Computed values

[DFT-r2SCAN] amorphous 10:1:1 indium-gallium-zinc oxide, Ga atom (bonded to 4 O; 2.89 Å from the defect) at an O vacancy holding two H (charge 0; as two H on metals; the missing O was bonded to 2 In and 1 Ga; nearest metals In at 1.8 Å, In at 2.1 Å, Ga at 2.9 Å, In at 3.2 Å and In at 3.5 Å) (remark: such values missed their lab check; a learned potential made the glass): ⁷¹Ga quadrupolar coupling constant C_Q = 21.2 MHz, EFG asymmetry parameter η = 0.55
[r2SCAN with semicore states] amorphous 1:4:1 indium-gallium-zinc oxide, Ga atom (bonded to 4 O at 1.82 to 1.90 Å) (the higher in coupling of 2 such), non-defective cell, melt-quench realization 7 (remark: such values missed their lab check; a learned potential made the glass): ⁷¹Ga quadrupolar coupling constant C_Q = 13.1 MHz
[LAK on r2SCAN geometries] In-Ga-O in the amorphous phase (In:Ga at. ratio 1:2), Ga atom (bonded to 5 O; to 4 O without the defect; 3.45 Å from the defect) at an O vacancy holding two H (charge +2; as one H on metal and a hydroxyl; the missing O was bonded to 2 In and 1 Ga; nearest metals Ga at 1.9 Å, In at 2.3 Å, In at 2.4 Å, In at 3.4 Å and Ga at 3.5 Å) (remark: such values missed their lab check; a learned potential made the glass; includes a lasting rearrangement of the glass): ⁷¹Ga quadrupolar coupling constant C_Q = -12.2 MHz
[HSE06 on r2SCAN geometries] Ga-Zn-O in the amorphous phase (Ga:Zn at. ratio 1:5), Ga atom (bonded to 4 O; 3.88 Å from the defect) at an O vacancy holding one H (charge -1; as H on metal; the missing O was bonded to 4 Zn; nearest metals Zn at 1.6 Å, Zn at 1.7 Å, Zn at 1.7 Å, Zn at 2.2 Å and Zn at 3.5 Å) (remark: such values missed their lab check; a learned potential made the glass; metals trap two of the electrons, and in HSE06 such forms are almost never as stable as charge +1): ⁷¹Ga quadrupolar coupling constant C_Q = 29.6 MHz
[LAK on r2SCAN geometries] a-InGaZnO4 (cooling rate 3 K/ps), Ga atom (neighbours O at 1.81, 1.84, 1.85 and 1.91 Å; nearest metal In at 3.10 Å; 2.43 Å from the defect) at interstitial H (charge +1; as a hydroxyl; nearest metals Ga at 2.4 Å, Zn at 2.5 Å, In at 2.9 Å, Zn at 3.0 Å and Ga at 3.3 Å) (remark: such values missed their lab check; a learned potential made the glass; the sign means little, as η is near 1): ⁷¹Ga quadrupolar coupling constant C_Q = -16.2 MHz, EFG asymmetry parameter η = 0.93
[LAK on r2SCAN geometries] amorphous 2:3:1 indium-gallium-zinc oxide, Ga atom (bonded to 4 O; 3.93 Å from the defect) at an O vacancy with one H 6.0 Å away (charge -1; as H on metal; the missing O was bonded to 1 In and 2 Ga; the metals nearest to the vacant site are In at 2.0 Å, Zn at 2.3 Å, Ga at 2.5 Å, Ga at 3.0 Å and In at 3.1 Å) (remark: such values missed their lab check; a learned potential made the glass; it may ionize in a larger cell; metals trap two of the electrons, and in HSE06 such forms are almost never as stable as charge +1): ⁷¹Ga quadrupolar coupling constant C_Q = 12.5 MHz
[r2SCAN with semicore states] Ga-Zn-O in the amorphous phase (Ga:Zn at. ratio 5:1), Ga atom (bonded to 4 O at 1.80 to 1.88 Å), non-defective cell, melt-quench realization 5 (remark: such values missed their lab check; a learned potential made the glass): ⁷¹Ga quadrupolar coupling constant C_Q = 28.4 MHz
[DFT-r2SCAN] amorphous 1:1:2 indium-gallium-zinc oxide, Ga atom (bonded to 4 O; 3.23 Å from the defect) at interstitial H (charge +1; as a hydroxyl; nearest metals Ga at 2.5 Å, In at 2.6 Å, In at 2.7 Å, Ga at 2.9 Å and Zn at 3.0 Å) (remark: such values missed their lab check; a learned potential made the glass): ⁷¹Ga quadrupolar coupling constant C_Q = 10.8 MHz, EFG asymmetry parameter η = 0.84
[LAK on r2SCAN geometries] amorphous In-Ga oxide (In:Ga = 1:5), Ga atom (bonded to 5 O; 3.26 Å from the defect) at an O vacancy (charge 0; the missing O was bonded to 3 Ga; nearest metals Ga at 1.5 Å, Ga at 1.6 Å, Ga at 2.1 Å, Ga at 3.3 Å and Ga at 3.4 Å) (remark: such values missed their lab check; a learned potential made the glass): ⁷¹Ga quadrupolar coupling constant C_Q = -16.3 MHz
[HSE06 on r2SCAN geometries] amorphous-phase Ga2O3, Ga atom (bonded to 4 O and 1 H; to 4 O without the defect; 1.97 Å from the defect) at an O vacancy holding one H (charge -1; as H on metal; the missing O was bonded to 3 Ga; nearest metals Ga at 2.0 Å, Ga at 2.0 Å, Ga at 2.6 Å, Ga at 2.7 Å and Ga at 3.0 Å) (remark: such values missed their lab check; a learned potential made the glass; metals trap two of the electrons): ⁷¹Ga quadrupolar coupling constant C_Q = 32.1 MHz
[r2SCAN with semicore states] Ga-Zn-O in the amorphous phase (Ga:Zn at. ratio 1:1), Ga atom (bonded to 4 O at 1.81 to 1.89 Å) (the higher in coupling of 2 such), non-defective cell, melt-quench realization 5 (remark: such values missed their lab check; a learned potential made the glass): ⁷¹Ga quadrupolar coupling constant C_Q = 12.2 MHz
[LAK on r2SCAN geometries] amorphous 1:2:1 indium-gallium-zinc oxide, Ga atom (bonded to 4 O; 3.97 Å from the defect) at an O vacancy holding one H (charge +1; as H on metal; the missing O was bonded to 1 In and 2 Ga; nearest metals Ga at 1.9 Å, In at 2.1 Å, Ga at 2.4 Å, Zn at 2.8 Å and In at 3.6 Å) (remark: such values missed their lab check; a learned potential made the glass): ⁷¹Ga quadrupolar coupling constant C_Q = -17.3 MHz